VMnRh4Ga2 [P4/mmm] was studied in r2SCAN meta-GGA, where its mean interband ε2 from 800 to 2500 nm equals 32.